DFT results

Formula & System & Functional & Remark & Binding energy of the W 4f7/2 photoemission line (zero at the Fermi level, calibrated using one measured line) [eV] & W 4f7/2 relative binding energy (substrate line set to zero) [eV] \\
\hline
pristine W(110) & surface W atom (bonded to 10 W, and to Al of the adsorbate; level with the adsorbate-free surface's top heavy atom; W-W 2.69 to 3.17 Å, W-adsorbate Al 3.14 Å) beside the adsorbed product of the step AlCl3 → AlCl2* + Cl*, adsorbate coverage of 0.88 per nm² & PBEsol ΔSCF on r²SCAN+rVV10 geometries & its lab check passed, but had no case like this; the product may have lower forms & 31.23 & -0.16 \\